Simulation summary

Crystal & Space group & Case & Theory & Magnetic moment [Bohr magnetons per atom] \\
\hline
LiMnBiO & Pmma & - & r2SCAN meta-GGA & 0.0 \\
Cd4MnS4Se & I-4 & spins alternating (001) planes & DFT (PBEsol) & 0.0 \\